Simulation summary

Crystal, Symmetry, System, Method, Result
gray arsenic, R-3m, "two-dimensional crystal, 1 monolayer", PBE+D3(BJ), EA 3.72 eV
Li4V2MoWO8, P-1, -, r2SCAN meta-GGA, average volume per atom 8.6 A^3/atom